DFT results

clean m-HfO2(001), surface Hf atom (bonded to 4 O, and to Cl of the adsorbate; 0.9 Å below the adsorbate-free surface's top heavy atom) beside reacted SiMe3Cl (split into C3H9Si (on O) and Cl (on Hf)), adsorbate coverage of 0.95 per nm² by HSE06 ΔSCF on r²SCAN+rVV10 geometries (remark: its lab check passed, but had no case like this; the surface is metastable, as it has a lower form; its calibration, in a metal, may not carry over; other products may be lower; less sure for a transition metal in a compound) -> core-level Hf 4f7/2 binding energy (from the vacuum level of the adsorbate-free surface, calibrated to one measured line) 22.11 eV